Compound	Space group	Theory	Result
trigonal TiV8W3	P3m1	r2SCAN meta-GGA	Bader partial charge averaged over Ti sites 1.30 e; Bader partial charge averaged over V sites 0.13 e; Bader partial charge averaged over W sites -0.79 e
Ni2Fe3Cr(PO4)6	R3	r2SCAN+U	zz component of the Cr electric-field-gradient tensor in its principal axis system -6.69 ×10²¹ V/m²; chromium electric field gradient (EFG) asymmetry parameter 0.00; unsigned quadrupole coupling constant (QCC) of Cr 24.2 MHz; highest Cr NQR frequency 12.1 MHz
tetragonal CaCu2F11	I4/mcm	r2SCAN meta-GGA	theoretical band gap 0.9 eV
monoclinic MnSO4	C2/c	HSE06 hybrid DFT	theoretical band gap 5.1 eV
Ba3ZnB5O10(PO4)	Pmn21	r2SCAN meta-GGA	11 component of the elastic stiffness tensor in Voigt notation 152 GPa; 12 component of the elastic stiffness tensor in Voigt notation 47.5 GPa; 13 component of the elastic stiffness tensor in Voigt notation 70.4 GPa; 22 component of the elastic stiffness tensor in Voigt notation 142 GPa; 23 component of the elastic stiffness tensor in Voigt notation 41.5 GPa; 33 component of the elastic stiffness tensor in Voigt notation 121 GPa
Zr4Ga2CN	P-3m1	r2SCAN meta-GGA	Bader partial charge averaged over Zr sites 1.60 e; Bader partial charge averaged over Ga sites -1.12 e; Bader partial charge averaged over C sites -2.19 e; Bader partial charge averaged over N sites -1.98 e
CsKFe2Br8	P-1	r2SCAN+U+rVV10	net magnetization 0.0 μB per atom
trigonal Tl3PbMn2Cl9	P-3m1	r2SCAN+U+rVV10	DOS effective mass m_d* of the conduction band 1.6 m_e; conduction band effective density of states N_c at 300 K 5.3e+19 cm⁻³; ΔE to next CB (same spin) 0.00 eV; hole effective mass m_h* 2.7 m_e; m*_DOS,h 4.5 m_e; effective valence band density of states (300 K) 2.4e+20 cm⁻³
orthorhombic BaCuScSe3	Cmcm	HSE06 hybrid DFT	theoretical band gap 1.5 eV
orthorhombic Ni3Cu	Pmmn	r2SCAN meta-GGA	net magnetization 0.5 μB per atom
GaAlO2	R-3m	r2SCAN meta-GGA	CIELAB lightness 72; colour parameter a* -7; yellowness (b*) -4; C* 8
monoclinic CuZnF4	C2/c	r2SCAN+U	zz component of the Cu electric-field-gradient tensor in its principal axis system -18.7 ×10²¹ V/m²; copper electric field gradient (EFG) asymmetry parameter 0.08; unsigned quadrupole coupling constant (QCC) of Cu 99.6 MHz; highest Cu NQR frequency 49.9 MHz; zz component of the Zn electric-field-gradient tensor in its principal axis system -3.37 ×10²¹ V/m²; zinc electric field gradient (EFG) asymmetry parameter 0.56